Simulation summary

We ran r2SCAN on CuIn3Sb2Te2 [P-4m2, No. 115] (-2% uniaxial strain along [100]) and found that its energy relative to the unstrained cell is 2.535 meV/atom and its uniaxial stress, positive in tension is -1.245 GPa.
When wurtzite beryllium telluride [P63mc, No. 186] (-1.2% biaxial strain in the (0001) plane) is calculated with PBEsol, the energy relative to the unstrained cell is 3.336 meV/atom and the mean in-plane stress, positive in tension is -1.873 GPa.